{"formula": "PtRh3LaB", "sg": "P6/mmm", "xc": "DFT (r2SCAN)", "absorption of a small sphere in water (400 to 700 nm) [μm²/μm³]": 14, "absorption of a small sphere in water (700 to 1350 nm) [μm²/μm³]": 4.7}
{"formula": "Y2In3", "sg": "Cmce", "xc": "DFT (r2SCAN)", "absorption of a small sphere in water (400 to 700 nm) [μm²/μm³]": 15, "absorption of a small sphere in water (700 to 1350 nm) [μm²/μm³]": 5.8}